Computed values

We ran LDA on InGa3BNP4 in Cm (remark: doubtful: it includes the strain energy of another functional's geometry) and found that its formation energy referenced to the Cm phases of Ga<sub>4</sub>BNP<sub>4</sub> and In<sub>4</sub>BNP<sub>4</sub> is 15.42 meV/atom.